Computed values

* CaBPO5 (P3221): LC-ωPBE computed band gap 13.17 eV